First-principles data

## non-crystalline InGaZnO4, In atom (with a share of the trapped electrons; neighbours O at 2.11, 2.16 and 2.34 Å; nearest metal Ga at 2.62 Å; 1.58 Å from the defect) at an O vacancy (charge 0; the missing O was bonded to 1 In, 1 Ga and 1 Zn; nearest metals In at 1.6 Å, Ga at 1.6 Å, Zn at 2.7 Å, Zn at 3.1 Å and Ga at 3.4 Å)
LAK on r2SCAN geometries results
remark: such values missed their lab check, which had only other elements; a learned potential made the glass; the sign means little, as η is near 1
¹¹⁵In quadrupolar coupling constant C_Q: 406 MHz
quadrupolar asymmetry parameter η_Q: 0.98